Calculated properties

Zn2VO4 (space group Imma) by r2SCAN+DMFT on the frontier bands at 600 K, paramagnetic => frontier-band DMFT gap in the paramagnetic phase 2 eV, frontier-band DMFT long-time local moment 1 μ_B
Mg4VO5 (space group C2/m), bands: r2scan, kelvin: 600 by r2SCAN+DMFT on the frontier bands at 600 K, paramagnetic => frontier-band DMFT gap in the paramagnetic phase 5.16 eV, frontier-band DMFT long-time local moment 3 μ_B